Calculated properties

Calculations on Ba₃ScMn₂O₉ (space group P-3m1) with CHGNet 0.3.0 (machine-learned potential) (remark: not the ground state; without LO-TO splitting) yield a highest phonon wavenumber at q = 0 (without LO–TO splitting) of 670 1/cm.
With r²SCAN+SOC, we obtain for CaBeAsH (space group P3m1) (fixed CaBePH cell) a CBM effective mass of 0.54 m_0.
Calculations on Ge6Se5Te (space group C2/m) (at 4 GPa) with r2SCAN yield a cell volume per atom of 22 Å³/atom.
With PBEsol, we obtain for RbLi₂BrCl₂ (space group Immm) a CBM effective mass of 0.39 m_0.